Calculated properties

With r²SCAN, we obtain for an Ag-for-Ni substitution (site 3 of 4) in tetragonal Ti2MoNi9 in P4/mmm (1 in 36) a substitution energy E_sub of 1.50 eV.
With HSE06, we obtain for tetragonal Fe5PtPd4 in P4/mmm (remark: doubtful: it includes the strain energy of another functional's geometry) an E_f of -0.38 eV per atom.
With r²SCAN+rVV10, we obtain for a two-dimensional crystal of monoclinic GeSeTe in P21/m (1 layer) a cleavage energy of 0.40 J m-2.
With HSE12, we obtain for I substituting for S (site 2 of 3) in Cu3PS4 in Pmn21 (3.12% I) a calculated maximum bandgap in the neighbourhood of the Fermi energy of 1.357 eV, a calculated HOMO-LUMO gap of 1.357 eV, a net spin magnetic moment per cell of 1 Bohr magnetons and a maximum site-projected spin moment of 0.235 Bohr magnetons.
With PBEsol, we obtain for tetragonal ordered Ta1.5Nb0.5Mn in P4/mmm a volume per atom of 15.1 Å³ per atom.
Calculations on a neutral Si vacancy (next to 3 Ti and 3 W) in WTi5C4Si2 in P3m1 (48-atom cell) with PBEsol yield a DOS within ~0.4 eV of EF of 0.351 states/eV per atom.
With PBEsol, we obtain for Pb4MgS5 in I4 an E_f of -0.70 eV per atom.
Calculations on cubic CrMnRuAs in F-43m with PET-OMat-S (machine-learned potential) yield a bulk modulus of 128 GPa.
Calculations on cubic CuInSn(110) surface in F-43m (17.8 Å film) with HISS yield a WF of 4.39 eV.
Calculations on rhombohedral ordered Mg0.2Cd0.8S0.6Se0.4(11-20) surface in R3m (8.3 Å film) with PBEsol yield a CBM depth below vacuum of 4.20 eV.
With PBEsol, we obtain for a neutral interstitial He atom in trigonal potassium indium tungstate in P-3m1 (36-atom cell) a calculated maximum bandgap in the neighbourhood of the Fermi energy of 4.599 eV and a calculated HOMO-LUMO gap of 4.599 eV.
With MEAM (force field), we obtain for orthorhombic Nb8Fe(010) surface in Fmmm (19.4 Å film) a surface energy σ of 2.53 J m-2.
Calculations on orthorhombic Ca5Ag2Cd in Fmmm with HSE06 yield a DOS within ~0.4 eV of EF of 0.578 states/eV per atom.
Calculations on a Cd-for-Cu substitution in stannite-type Cu2HgSnSe4 (1 in 8) with PBEsol yield a substitution energy E_sub of -0.21 eV.
Calculations on Se substituting for In in CdIn2O4 in I41/amd (1 in 8) with r²SCAN yield a unit-cell parameter a of 6.547 Å, a c lattice constant of 9.269 Å and a volumetric strain based on volume per atom of 2.036 %.
Calculations on a (0001)-cut slab of Pd3Ni (about 9 Å thick, with Pt for the outermost Pd) with r²SCAN yield a WF of 5.49 eV.